Simulation summary

Formula; Space group; Case; Method; Result
tetragonal VNiRhGa; I-4m2, no. 119; -; r2SCAN; "site-projected magnetic moment of V 0.68 μ_B; site-projected magnetic moment of Ni 0.30 μ_B"
tetragonal K2NiWO2(PO4)2; P41212, no. 92; -; HSE06; calculated bandgap 4.4 eV
trigonal Ba3Rh2H12; P-3m1, no. 164; -; r2SCAN; enthalpy of formation -0.6 eV per atom
Ag2BiF6; Pmn21; -; r2SCAN; "⟨q_Bader⟩(Ag) 1.07 e; ⟨q_Bader⟩(Bi) 2.27 e; ⟨q_Bader⟩(F) -0.73 e"
hexagonal LaYSc6; P-6m2, no. 187; -; r2SCAN; "μ_0M 0.23 T; spin polarization at E_F -9 %"
NaBa3Si23; Pm-3n; -; r2SCAN; "5d-projected local density of states at the Fermi level per eV per barium atom 0.74; 3p-projected local density of states at the Fermi level per eV per silicon atom 0.23"
tetragonal RaIn2Te4; I422, no. 97; -; r2SCAN+rVV10; cell volume per atom 39 Å3/atom
monoclinic Y6PtTe5; C2/m, no. 12; -; r2SCAN+rVV10; ρλ figure of merit along the worst transport axis 99.9 ×10⁻¹⁶ Ω m²
monoclinic C4H13Na5O16P2; C2/c, no. 15; -; r2SCAN+rVV10; "DOS effective mass m_d* of the conduction band 3.9 mₑ; conduction-band effective DOS at room temperature 1.9e+20 per cm³; energy distance from the lowest conduction band to the next 0.00 eV; m_h 45 mₑ; hole DOS effective mass 19 mₑ; hole effective density of states (Nv) at room temperature 2.1e+21 per cm³"
orthorhombic RhPd2; Immm, no. 71; -; r2SCAN; magnetization M 0.8 μB per atom
tetragonal Sc4Ru3Rh; I4/mmm, no. 139; -; r2SCAN; cell volume per atom 16 Å3/atom
monoclinic Na3SiS3; P21/c, no. 14; -; r2SCAN; "3p-projected electron count per Si site in the occupied bands 2.4; 3p-projected electron count per S site in the occupied bands 5.0; barycentre of the filled part of the S 3p band referenced to the valence band edge E_v -2.01 eV"
rhombohedral FrNa2Cu3P2; R-3m, no. 166; -; r2SCAN; VB1–VB2 splitting 0.00 eV
La3Mn2Ga9; Immm; -; r2SCAN; cell volume per atom 20 Å3/atom
hexagonal Zr2FeCo3; P63/mmc, no. 194; -; r2SCAN; cell volume per atom 14 Å3/atom
orthorhombic Ca2Zn5Ge3; Ibam, no. 72; -; r2SCAN; "d_NN(Zn–Ge) 2.44 Å; first-neighbor distance r(Zn–Zn) 2.54 Å; d_NN(Ca–Ge) 3.16 Å"
monoclinic Cu2Mg(PO4)2; C2, no. 5; -; r2SCAN; "DOS effective mass m_d* of the conduction band 21 mₑ; conduction-band effective DOS at room temperature 2.4e+21 per cm³; CB1–CB2 separation within the CBM spin channel 0.31 eV; m_h 5.1 mₑ; hole DOS effective mass 5.0 mₑ; hole effective density of states (Nv) at room temperature 2.8e+20 per cm³"
LaY2SnN; P4/mmm; -; r2SCAN; "reflectivity (450 nm) 41 %; reflectivity (550 nm) 35 %; reflectivity (633 nm) 29 %; reflectivity (650 nm) 30 %"
RbLiPbCl6; P312; -; r2SCAN+rVV10; VB1–VB2 splitting 0.00 eV
Ta2Fe3Ru; P63/mmc; -; r2SCAN with spin–orbit coupling; "MAE density -6.39 MJ/m³; magnetocrystalline anisotropy (MCA) -1.1 meV per magnetic atom"
triclinic Bi2OsO6; P-1, no. 2; -; r2SCAN; enthalpy of formation -1.2 eV per atom
SrAu5In2; Immm; -; r2SCAN; "CIELAB lightness L* 87; CIELAB a* -2; CIELAB b* 2; C* 3"
monoclinic La6SiSb2Te3; C2/m, no. 12; Sb-121 Mossbauer data; r2SCAN+rVV10; "Sb Mössbauer isomer shift with respect to InSb 1.17 mm/s; electric quadrupole interaction parameter eQV_zz for antimony -0.77 mm/s; V_zz at the Sb nucleus 1.76 ×10²¹ V/m²; EFG asymmetry parameter η at the Sb site 0.17"
monoclinic ErScO2Te; P21/m, no. 11; -; r2SCAN; "DOS effective mass m_d* of the conduction band 1.3 mₑ; conduction-band effective DOS at room temperature 3.7e+19 per cm³; energy distance from the lowest conduction band to the next 0.00 eV; m_h 0.52 mₑ; hole DOS effective mass 1.5 mₑ; hole effective density of states (Nv) at room temperature 4.4e+19 per cm³"